Computed values

Crystal  Space group  Case  measured  Functional  Remark  Average electron effective mass [m₀]
Ag2MgSiO4  I-4  at 4 GPa  -  SCAN  -  0.39
C26H16O2  P21/c  -  -  HSE06+D3(BJ)  doubtful: the cell isn't fully relaxed  1.30
FrKMnF5  Pmmm  shear strain of +3.6% between the [001] and [100] directions  -  DFT-HSE06  doubtful  8.33
BaCuBiS3  P21/m  +0.75% uniaxial strain along [010]  -  DFT-r2SCAN  -  0.42
FeNb2S6  Cm  ε_[010] = +0.8%, uniaxial  -  r²SCAN+rVV10  doubtful  0.53
Mg2Cd2HgTe5  Cm  (001)-plane biaxial strain: +2%  -  DFT-r2SCAN  -  0.13
CaGa2SSe3  P1  -  -  DFT-r2SCAN  -  0.30
C5H5NO  P41212  external pressure of 6 GPa  -  HSE06+D3  -  2.02
C4H4Br2HgN2  C2/c  -  -  HSE06+D3(BJ)  -  2.05
SrPbLa2CoTe2O12  R3  -  -  r²SCAN+rVV10  -  3.78
Li2Ta2SeTe3  P3m1  external pressure of 2 GPa  -  DFT-HSE06  -  0.40
K2PdHg2Cl8  C2/m  -  -  DFT-HSE06  doubtful  1.44
HAlTeO5  C2/c  -  -  DFT-r2SCAN  -  0.48
CaSe2  C2/c  -  -  DFT-r2SCAN  doubtful  0.15
Tl3SeO4F  I4/mcm  uniaxial ε_[001] = +2.4%, ε⊥ = 0  -  DFT-PBEsol  -  0.52
LaCuO2  P63/mmc  -  -  TASK  -  0.91
PbCdS2  I-42d  fixed PbZnS2 cell  -  DFT-PBEsol  -  0.37
B2 strontium oxide  -  external pressure of 10 GPa  SrO (Fm-3m) at ambient pressure: electron mass 0.77 m_e (polaron, Hall mobility)  DFT-PBEsol  -  0.46
BaCa2GaO4F  I4/mcm  -  -  DFT-r2SCAN  -  0.45
cinnabar-type mercury selenide  P3221  shear strain of +1.2% between the [11-20] and [1-100] directions  unstrained HgSe (zinc blende, F-43m): electron mass 0.03 m_e  optB88-vdW  -  0.59
Cu3AuS2  R32  -  -  DFT-PBEsol  -  0.55
K2SnF6  Fm-3m  -  -  DFT-r2SCAN  -  0.70
LiCd2GaSe4  I-4  -  -  DFT-PBEsol  -  0.13
wurtzite zinc oxide  -  shear strain of +0.75% between the [11-20] and [1-100] directions  unstrained ZnO (wurtzite, P63mc): electron mass 0.24 m_e  TASK  -  0.25
C10H15N3O8  P1  -  -  r²SCAN+D4  doubtful  6.30
Ge6SnSi3C6  Pm  +2% biaxial strain in the (001) plane  -  TASK  -  0.25
SnSi4O9  C2  external pressure of 6 GPa  -  DFT-HSE06  doubtful  1.34
Mg2HgZn2S5  I-4m2  -  -  DFT-PBEsol  -  0.19
Al2Se3S2  Cm  fixed Ga2Se3S2 cell  -  DFT-PBEsol  -  0.61
Sr2SiCN4  C2/m  (001)-plane biaxial strain: -0.8%  -  DFT-r2SCAN  -  0.58
orthorhombic perovskite potassium niobate  -  external pressure of 5 GPa  -  mTASK  -  0.50
Mg2LiAlSe4  I-42m  -  -  DFT-PBEsol  -  0.21